Computed values

Q: What does LAK give for VWN2 in Pmm2 (-2.4% uniaxial strain along [001], other dimensions held)?
A: The density of states within about 0.2 eV of the Fermi level is 0.467 states/eV per atom, the mean Fermi velocity is 4.077 10⁵ m/s, the energy relative to the unstrained cell is 12.68 meV/atom and the uniaxial stress, positive in tension is -17.29 GPa.

Task: estimate the PW91 result for fluorite-type nickel disilicide.
Answer: density of states within about 0.2 eV of the Fermi level 0.305 states/eV per atom, mean Fermi velocity 6.905 10⁵ m/s, shear modulus (Hill average) 46.38 GPa, Young's modulus (Hill average) 125.5 GPa, elastic constant C11 178.2 GPa and elastic constant C12 124.7 GPa

Q: What does DFT (r2SCAN) give for GaGe in P63/mmc (on the lattice of SnGe)?
A: The density of states within about 0.2 eV of the Fermi level is 0.576 states/eV per atom and the mean Fermi velocity is 9.542 10⁵ m/s.

Task: estimate the DFT (PBE) result for CoNi4Al5 in P4/mmm (uniaxially strained by +0.5% along [100]).
Answer: density of states within about 0.2 eV of the Fermi level 0.481 states/eV per atom

Task: estimate the DFT (r2SCAN) result for W2NbGe2Si4 in C2/m.
Answer: density of states within about 0.2 eV of the Fermi level 0.268 states/eV per atom

Q: What does DFT (PBE) give for Ni5Au3 in I4/mmm?
A: The density of states within about 0.2 eV of the Fermi level is 1.492 states/eV per atom, the spin polarisation near the Fermi level is -73.71 % and the largest spin moment on one atom is 0.572 μB.

Task: estimate the DFT (PBEsol) result for Hf2TaNbC4 in C2/m.
Answer: density of states within about 0.2 eV of the Fermi level 0.293 states/eV per atom

Task: estimate the rev-vdW-DF2 result for Re2SeTe3 in P3m1.
Answer: density of states within about 0.2 eV of the Fermi level 0.939 states/eV per atom, spin polarisation near the Fermi level 11.88 % and largest spin moment on one atom 0.519 μB

Task: estimate the PBE+D3(BJ) result for Bi2Sb2P3I3 in Cm (-0.5% biaxial strain in the (001) plane).
Answer: density of states within about 0.2 eV of the Fermi level 0.319 states/eV per atom, energy relative to the unstrained cell 0.221 meV/atom and mean in-plane stress, positive in tension -0.271 GPa

Task: estimate the DFT (PBEsol) result for TaMoSe4 in P-6m2.
Answer: density of states within about 0.2 eV of the Fermi level 0.433 states/eV per atom

Task: estimate the DFT (PBE) result for K2Sn2H5Br in P4/mmm (under 1 GPa) (remark: doubtful).
Answer: density of states within about 0.2 eV of the Fermi level 0.062 states/eV per atom

Task: estimate the DFT (PBE) result for Ba2ZrTiSe6 in Pmm2 (under 1.5 GPa) (remark: doubtful: the k-mesh, or the interpolation on it, may be too coarse).
Answer: density of states within about 0.2 eV of the Fermi level 0.116 states/eV per atom

Q: What does WC give for RuNbO4 in Cmmm (on the lattice of VNbO4)?
A: The density of states within about 0.2 eV of the Fermi level is 0.556 states/eV per atom, the spin polarisation near the Fermi level is -34.59 % and the largest spin moment on one atom is 0.655 μB.

Q: What does MS2 give for Si (elemental silicon) in Pm-3m?
A: The density of states within about 0.2 eV of the Fermi level is 0.424 states/eV per atom.

Q: What does revTPSS give for TaMo3N4 in P2/m (+2.25% uniaxial strain along [001])?
A: The density of states within about 0.2 eV of the Fermi level is 0.501 states/eV per atom.

Task: estimate the revPBE result for an atomically thin sheet of HfZrSe2Te2 (remark: doubtful).
Answer: density of states within about 0.2 eV of the Fermi level 0.172 states/eV per atom